Simulation summary

According to r²SCAN, Sc₃Zr₃CuTe₂ (P6̄2m) has an elastic tensor component C11 of 179 GPa, an elastic tensor component C12 of 64.9 GPa, an elastic tensor component C13 of 61.9 GPa, an elastic tensor component C33 of 174 GPa and an elastic tensor component C44 of 78.4 GPa. According to r²SCAN, Pt₆CuZn₅ (Immm) has a ħω_p (intraband, unscreened) of 6.63 eV, a minimum unscreened plasma energy over polarizations of 5.94 eV, a localised surface plasmon Q factor (−ε1/ε2) for 633 nm light of 0.33, a total solar absorptance of an opaque surface of 34 %, a visible transmittance T_vis at a film thickness of 10 nm of 28 % and a width of the hyperbolic region of 0.00 eV.